First-principles data

formula  symmetry  system  method  remark  result
amorphous InGaZnO4  -  one Ar atom, at one cell's lowest site, centred 2.29 Å from the nearest atom of the undisturbed glass, closest contact Ar to Zn 2.83 Å  r2SCAN on r2SCAN+rVV10 geometries  not checked against measurements; a learned potential made the glass; bonds of the glass change  binding energy of the dissolved species in the host (free gas as zero, negative if bound) 0.83 eV
RuSi  Pm-3m  osmium on the ruthenium site  RPBE on r2SCAN geometries  not checked against measurements  defect formation energy of dissolved Os, chemical potentials fixed by bulk Os and bulk Ru 0.60 eV